First-principles data

Q: What does DFT-r2SCAN give for a (20-1)-oriented Ba3Bi2(PO4)4 surface (space group C2/c) (outermost layer BiO, subsurface 3 O)?
A: The occupied surface-state energy referenced to the valence band top is 0.31 eV, the lowest empty surface level below the bottom of the conduction band is 1.06 eV and the mean in-plane tensile surface stress is 1.1 N/m.

Q: What does DFT-r2SCAN give for a (110)-oriented Ho3GaS6 surface (space group Cmc2_1) (outermost layer S, subsurface Ho, S and S) (remark: 4f levels left out)?
A: The occupied surface-state energy referenced to the valence band top is 0.86 eV and the mean in-plane tensile surface stress is 0.4 N/m.

Q: What does DFT-r2SCAN give for a (001)-oriented CaZnO2 surface (space group Pnma) (outermost layer O, subsurface Zn)?
A: The occupied surface-state energy referenced to the valence band top is 0.92 eV and the mean in-plane tensile surface stress is -1.8 N/m.

Q: What does DFT-r2SCAN give for a (100)-oriented Ag2NiCr2S6 surface (space group C2/m) (outermost layer S, subsurface 2 S)?
A: The occupied surface-state energy referenced to the valence band top is 0.14 eV and the mean in-plane tensile surface stress is 0.3 N/m.